Task: estimate the r²SCAN+rVV10 result for a freestanding (001)-oriented antipolar Pbca ZrO2 thin film with a thickness of 6 cation layers (orientation referred to a 10.1 Å × 5.3 Å × 5.1 Å cell, in-plane strain εxx = εyy = +3%, uncovered faces) (remark: not checked against measurements).
Answer: layer-averaged cation Bader charge (cation layer 1 from the surface, mean of top and bottom) 2.58 e, layer-averaged cation Bader charge (cation layer 2 from the surface, mean of top and bottom) 2.67 e and layer-averaged cation Bader charge (cation layer 3 from the surface, mean of top and bottom) 2.68 e

Task: estimate the r²SCAN+rVV10 result for a freestanding (001)-oriented antipolar Pbca Hf0.5Zr0.5O2 thin film with a thickness of 6 cation layers (indices based on a 10.0 × 5.2 × 5.1 Å unit cell, layered Hf/Zr ordering, 2 adsorbed H2O per face, 53 Å² surface cell) (remark: not checked against measurements).
Answer: layer-averaged cation Bader charge (cation layer 1 from the surface, mean of top and bottom) 2.65 e, layer-averaged cation Bader charge (cation layer 2 from the surface, mean of top and bottom) 2.67 e and layer-averaged cation Bader charge (cation layer 3 from the surface, mean of top and bottom) 2.67 e

Task: estimate the r²SCAN+rVV10 result for a free-standing (100) film of 6 cation layers cut from monoclinic (P21/c) HfO2 (at +3% biaxial strain, bare) (remark: not checked against measurements).
Answer: layer-averaged cation Bader charge (cation layer 1 from the surface, mean of top and bottom) 2.57 e, layer-averaged cation Bader charge (cation layer 2 from the surface, mean of top and bottom) 2.64 e and layer-averaged cation Bader charge (cation layer 3 from the surface, mean of top and bottom) 2.65 e

Task: estimate the r²SCAN+rVV10 result for a free-standing (100) film of 8 cation layers cut from anatase (I41/amd) TiO2 (2×1 cell, with 4 HF taken up on each face per 72 Å² cell) (remark: not checked against measurements).
Answer: layer-averaged cation Bader charge (cation layer 1 from the surface, mean of top and bottom) 2.39 e, layer-averaged cation Bader charge (cation layer 2 from the surface, mean of top and bottom) 2.36 e, layer-averaged cation Bader charge (cation layer 3 from the surface, mean of top and bottom) 2.36 e and layer-averaged cation Bader charge (cation layer 4 from the surface, mean of top and bottom) 2.36 e